Y5SiTe4 [I4/m], (001) surface by r2SCAN+rVV10 => specific surface energy 0.63 J/m2
orthorhombic Ca2Sb2O7(110) [Imma] by r2SCAN+rVV10 (remark: may be polar) => specific surface energy 1.76 J/m2
orthorhombic KCdAuSe2(010) [Cmme] by r2SCAN+rVV10 (remark: may be polar) => specific surface energy 0.80 J/m2
tetragonal Zr2CoAl8(001) [P4/mmm], spin-unpolarized by DFT (r2SCAN) => specific surface energy 1.65 J/m2
Ca4TeSe3 [R3m], (11-20) surface by r2SCAN+rVV10 => specific surface energy 0.52 J/m2
K2TiF6 [P-3m1], (10-10) surface by r2SCAN+U+rVV10 => specific surface energy 0.34 J/m2
CrAs [P63/mmc], (20-21) surface by DFT (r2SCAN) => specific surface energy 1.46 J/m2
monoclinic P2Se5(100) [P2_1/c] by r2SCAN+rVV10 => specific surface energy 0.18 J/m2
trigonal ZrNb3In2C2(01-11) [P3m1] by DFT (r2SCAN) => specific surface energy 1.94 J/m2
triclinic Li7NbO6(-111) [P1] by DFT (r2SCAN) => specific surface energy 0.98 J/m2
orthorhombic Cu2CdSiTe2S2(113) [Fmm2] by r2SCAN+rVV10 => specific surface energy 0.50 J/m2
orthorhombic Y4ZnS2(131) [Cmcm] by DFT (r2SCAN) => specific surface energy 1.04 J/m2
Lu2BC2 [I4/mmm], (211) surface by DFT (r2SCAN) => specific surface energy 1.72 J/m2
Al5Sb3Te3 [Pmm2], (010) surface by DFT (r2SCAN) => specific surface energy 0.60 J/m2
orthorhombic Cs2Rb2O(110) [Pbam] by r2SCAN+rVV10 => specific surface energy 0.13 J/m2
Al11O15N [P1], (110) surface by DFT (r2SCAN) (remark: may be polar) => specific surface energy 1.76 J/m2